Calculated properties

Calculations on Mg substitution for Al at the (112)[11̄0] symmetric tilt GB in CuAl₂ (θ phase) (energetically preferred site, 0.83 nm² of boundary area per solute atom) with r2SCAN yield a distance from the Mg solute to the nearest Cu atom of 2.63 Å, a distance from the Mg solute to the nearest Al atom of 2.76 Å and a Voronoi polyhedral volume of the Mg solute atom of 16.7 Å^3.